First-principles data

RPBE//r2SCAN+rVV10 run on low-quartz SiO₂ (0001) surface capped with F at 9.7 atoms per nm², etch step (*O)2SiF2 + H2O(g) → (*O)SiF2(OH) + *OH (H2O breaking the Si-O back bond), 1.44 nm² surface cell (remark: r2SCAN+rVV10 missed its lab check on barriers; a higher saddle may lie on the way) finished: barrier height ΔE‡ above the adsorbed pre-reaction complex = 1.32 eV, transition state energy ETS referenced to the free reactants = 1.34 eV, backward activation energy Ea,b = 1.15 eV